Computed values

[r²SCAN+rVV10] Mn2Ni2Al (I4/mmm): ΔEf = -0.39 eV atom⁻¹